DFT results

CH-covered Ru(10-15) (slab area 1.35 × 10⁻¹⁴ cm² per cell) was studied in rev-vdW-DF2, where its work function for an areal density of 13.3 adsorbates per nm² equals 3.93 eV, its average Bader charge per adsorbate at a coverage of 13.3 nm⁻² equals -0.46 e, its work function for an areal density of 14.8 adsorbates per nm² equals 3.75 eV and its average Bader charge per adsorbate at a coverage of 14.8 nm⁻² equals -0.44 e.
the clean Cu(100) surface after uptake of 15.8 Br atoms/nm² (periodic surface cell, 1.01 nm² in area) was studied in RPBE//r²SCAN+rVV10 (remark: a rebuilt layer, which a real surface needn't reach; r2SCAN+rVV10 missed its lab check on level shifts), where its work function equals 5.23 eV and its Δφ vs. the unmodified surface equals 0.89 eV.
CH3-covered Mo(110) (slab area 1.12 × 10⁻¹⁴ cm² per cell) was studied in rev-vdW-DF2, where its work function for an areal density of 10.7 adsorbates per nm² equals 3.88 eV and its average Bader charge per adsorbate at a coverage of 10.7 nm⁻² equals -0.45 e.